Calculated properties

low-density a-InGaZnO4 model with ρ = 5.24 g·cm⁻³, Zn atom (bonded to 4 O; 3.77 Å from the defect) at an O vacancy holding one H (charge +1; as H on metal; the missing O was bonded to 1 Ga and 2 Zn; nearest metals Ga at 1.9 Å, Zn at 2.1 Å, Zn at 2.2 Å, Zn at 3.0 Å and Ga at 3.0 Å) | HSE06 on r2SCAN geometries (remark: such values missed their lab check; a learned potential made the glass; includes a lasting rearrangement of the glass) | quadrupole coupling C_Q of ⁶⁷Zn: 23.2 MHz